First-principles data

- NiMgSiO₄ [Imma]: r²SCAN+U V/N 9 Å3/atom
- Rh3In3Sn [P21/m]: DFT-r2SCAN V/N 18 Å3/atom
- Sr2Ca5Cd2Se3S6 [P-3m1]: r²SCAN+rVV10 V/N 24 Å3/atom
- ZnY₃PO₃F₂ [R3̄m]: DFT-r2SCAN V/N 14 Å3/atom